Task: estimate the r²SCAN on r²SCAN+rVV10 geometries result for a free-standing (010) film of 6 cation layers cut from monoclinic (P21/c) HfO2 (at +1.5% biaxial strain, bare) (remark: not checked against measurements).
Answer: surface formation energy (mean of both faces, relative to the equally strained crystal) 1.6 J/m2, relative energy (unstrained monoclinic P21/c bulk taken as zero) 468.5 meV per cation, energy of the equally strained parent crystal relative to the unstrained bulk monoclinic (P21/c) phase 5.2 meV per cation and absolute vacuum-level difference between the two surfaces 0.00 eV